## bare (100)-oriented germanium surface with asymmetric dimers in a primitive (2×2) pattern, surface Ge atom (bonded to 3 Ge, and to N of the adsorbate; 0.5 Å below the adsorbate-free surface's top heavy atom; one of 2 alike) beside the adsorbed product of the step Zr(NMe2)4 → Zr(NMe2)3* + NMe2*, coverage 0.78 per nm²
HSE06 ΔSCF on r²SCAN+rVV10 geometries results
remark: its lab check passed, but had no case like this; a 3p hole stands in for the 3d one; the product may have lower forms
BE(Ge 3d5/2) relative to E$_{vac}$ of the surface prior to adsorption (single-line experimental calibration): 33.97 eV
Ge 3d5/2 core-level shift with respect to the substrate line: 0.15 eV